First-principles data

We ran PET-OMAD-S+D3(BJ) (machine-learned potential) on KAlSe2 [I-42d] and found that its atomic volume is 26.3 A^3/atom.